DFT-LDA gives Zr₂CN (space group R3̄m) (remark: doubtful: it includes the strain energy of another functional's geometry) a formation energy per atom of -1.63 eV atom⁻¹. SevenNet-l3i5 (machine-learned potential) gives CdCuO₂ (space group P2₁/m) (remark: doubtful: it includes the strain energy of another functional's geometry) a formation energy per atom of -0.72 eV atom⁻¹.